Simulation summary

[DD-PBE0 on HSE06 geometries] rock-salt MgO, Cr incorporated on the Mg sublattice, charge +2, spin 1, about C2h symmetry, nucleus: Cr with 6 O at 1.92 to 1.99 Å, part of the defect and with the most spin: net unpaired spin inside the atomic Voronoi polyhedron = 1.996 electrons
[HSE06 on r²SCAN geometries] amorphous InGaO_x (In/Ga = 2/1), In atom (bonded to 6 O at 2.09 to 2.38 Å), defect-free, quenched sample 8 (remark: such values missed their lab check, which had only other elements; a learned potential made the glass): ¹¹⁵In C_Q = -215 MHz